Calculated properties

Calculations on the neutral Sn vacancy ($\mathrm{V_{Sn}}$) (next to 4 Au and 8 Pd) in Sn$_{3}$Au$_{6}$Pd$_{7}$ in P4/mmm, tetragonal (32-atom cell) with r2SCAN yield an average outward breathing displacement of the defect's nearest neighbours of -0.058 angstrom and a largest atomic shift in the host crystal of 0.173 angstrom.

Calculations on the neutral Te vacancy ($\mathrm{V_{Te}}$) in NbZrSe$_{2}$Te$_{2}$ in P2/m, monoclinic (24-atom cell) with r2SCAN+D3(BJ) yield an average outward breathing displacement of the defect's nearest neighbours of 0.332 angstrom and a largest atomic shift in the host crystal of 0.492 angstrom.

With r2SCAN, we obtain for a neutral Pd-on-Sb antisite ($\mathrm{Pd_{Sb}}$) in Cu$_{4}$PdSb in F$\bar{4}$3m, cubic (24-atom cell) an average outward breathing displacement of the defect's nearest neighbours of -0.037 angstrom and a largest atomic shift in the host crystal of 0.044 angstrom.

Calculations on the neutral Te vacancy ($\mathrm{V_{Te}}$) (site 7 of 7) in Zn$_{7}$MgSeTe$_{7}$ in Cm, monoclinic (32-atom cell) with r2SCAN yield an average outward breathing displacement of the defect's nearest neighbours of -0.056 angstrom and a largest atomic shift in the host crystal of 1.235 angstrom.

With r2SCAN+D3(BJ), we obtain for a neutral Bi-on-Sb antisite (site 2 of 4) in Bi2Sb4SeTe8 in P3m1 (45-atom cell) an average outward breathing displacement of the defect's nearest neighbours of 0.061 angstrom and a largest atomic shift in the host crystal of 0.105 angstrom.

With r2SCAN, we obtain for the neutral Si vacancy ($\mathrm{V_{Si}}$) (site 4 of 4) in Si$_{2}$CGe in Pmc2$_{1}$, orthorhombic (32-atom cell) (remark: doubtful: a label or description may not fit the structure that was computed) an average outward breathing displacement of the defect's nearest neighbours of 0.319 angstrom.

Calculations on the neutral Zr vacancy ($\mathrm{V_{Zr}}$) (11-fold site) in Al$_{2}$Zr$_{6}$P in P$\bar{6}$2m, hexagonal (27-atom cell) with r2SCAN yield an average outward breathing displacement of the defect's nearest neighbours of -0.101 angstrom and a largest atomic shift in the host crystal of 0.337 angstrom.

Calculations on the neutral In vacancy ($\mathrm{V_{In}}$) (site 3 of 3) in AlIn$_{5}$ in Cmmm, orthorhombic (36-atom cell) with r2SCAN (remark: doubtful: the cells may differ in a second way, such as a distortion that only some of them made, so their differences needn't come from the stated change) yield an average outward breathing displacement of the defect's nearest neighbours of -0.090 angstrom and a largest atomic shift in the host crystal of 1.132 angstrom.

With r2SCAN, we obtain for a neutral La vacancy in BaLaBi in I4/mmm (30-atom cell) an average outward breathing displacement of the defect's nearest neighbours of -0.142 angstrom and a largest atomic shift in the host crystal of 0.486 angstrom.

With r2SCAN, we obtain for a neutral O vacancy (2-fold site) in BaTl2Cr2O8 in R-3m (26-atom cell) an average outward breathing displacement of the defect's nearest neighbours of 0.302 angstrom and a largest atomic shift in the host crystal of 0.620 angstrom.

Calculations on the neutral O vacancy ($\mathrm{V_{O}}$) (site 2 of 4) in BiNiLaBaO$_{6}$ in Cm, monoclinic (30-atom cell) with r2SCAN yield an average outward breathing displacement of the defect's nearest neighbours of -0.216 angstrom and a largest atomic shift in the host crystal of 0.418 angstrom.

With r2SCAN, we obtain for the neutral Ga vacancy ($\mathrm{V_{Ga}}$) (site 4 of 6) in Ga$_{6}$P$_{3}$AsSb$_{2}$ in P3m1, trigonal (36-atom cell) an average outward breathing displacement of the defect's nearest neighbours of 0.006 angstrom and a largest atomic shift in the host crystal of 0.197 angstrom.

With HSE06, we obtain for the neutral P vacancy ($\mathrm{V_{P}}$) in CrLaP$_{2}$O$_{8}$ in P$\bar{3}$, trigonal (36-atom cell) an average outward breathing displacement of the defect's nearest neighbours of 0.153 angstrom and a largest atomic shift in the host crystal of 0.553 angstrom.

Calculations on the neutral Al vacancy ($\mathrm{V_{Al}}$) (next to 8 Cu) in Al$_{2}$Cu$_{8}$NiRu in P3m1, trigonal (36-atom cell) with r2SCAN yield an average outward breathing displacement of the defect's nearest neighbours of -0.212 angstrom and a largest atomic shift in the host crystal of 0.319 angstrom.

With r2SCAN, we obtain for a neutral Pt-on-Ga antisite ($\mathrm{Pt_{Ga}}$) in GaPt$_{6}$Nb in P4/mmm, tetragonal (32-atom cell) an average outward breathing displacement of the defect's nearest neighbours of 0.023 angstrom and a largest atomic shift in the host crystal of 0.026 angstrom.

Calculations on a neutral P-on-As antisite ($\mathrm{P_{As}}$) (site 2 of 4) in Al$_{3}$In$_{2}$PAs$_{4}$ in P1, triclinic (30-atom cell) with PBEsol yield an average outward breathing displacement of the defect's nearest neighbours of -0.063 angstrom and a largest atomic shift in the host crystal of 0.071 angstrom.

Calculations on the neutral Cr vacancy ($\mathrm{V_{Cr}}$) (site 2 of 2) in CrRbI$_{3}$ in P$\bar{1}$, triclinic (30-atom cell) with PBEsol yield an average outward breathing displacement of the defect's nearest neighbours of 0.177 angstrom and a largest atomic shift in the host crystal of 0.333 angstrom.

With r2SCAN, we obtain for the neutral S vacancy ($\mathrm{V_{S}}$) (site 2 of 3) in In$_{4}$TeS$_{3}$ in Pm, monoclinic (32-atom cell) an average outward breathing displacement of the defect's nearest neighbours of -0.142 angstrom and a largest atomic shift in the host crystal of 0.491 angstrom.

Calculations on a neutral Sr-on-Na antisite ($\mathrm{Sr_{Na}}$) (site 1 of 2) in SnSrNa$_{2}$Cl$_{6}$ in R3, rhombohedral (30-atom cell) with HSE06 yield an average outward breathing displacement of the defect's nearest neighbours of 0.022 angstrom and a largest atomic shift in the host crystal of 1.240 angstrom.

With r2SCAN, we obtain for the neutral In vacancy ($\mathrm{V_{In}}$) in Al$_{3}$InP$_{3}$As in Cm, monoclinic (48-atom cell) an average outward breathing displacement of the defect's nearest neighbours of -0.067 angstrom and a largest atomic shift in the host crystal of 0.235 angstrom.

With r2SCAN, we obtain for a neutral Cd vacancy (next to 4 Se) in Cd5Se4Te in I-4 (30-atom cell) an average outward breathing displacement of the defect's nearest neighbours of -0.137 angstrom and a largest atomic shift in the host crystal of 0.138 angstrom.

Calculations on a neutral W vacancy (site 1 of 2) in TaW4N5 in P-6m2 (40-atom cell) with r2SCAN yield an average outward breathing displacement of the defect's nearest neighbours of 0.035 angstrom and a largest atomic shift in the host crystal of 0.187 angstrom.

Calculations on a neutral In vacancy (site 1 of 2) in In3Ga5As8 in Fmm2 (32-atom cell) with r2SCAN yield an average outward breathing displacement of the defect's nearest neighbours of -0.284 angstrom and a largest atomic shift in the host crystal of 0.311 angstrom.

Calculations on a neutral Pd vacancy (site 2 of 7) in Pd13In3 in Amm2 (32-atom cell) with r2SCAN yield an average outward breathing displacement of the defect's nearest neighbours of -0.040 angstrom and a largest atomic shift in the host crystal of 0.095 angstrom.